Simulation summary

[WC] Fe2CoNi (P4/mmm), -4.5% biaxial strain in the (110) plane: net magnetic moment = 1.87 μB/atom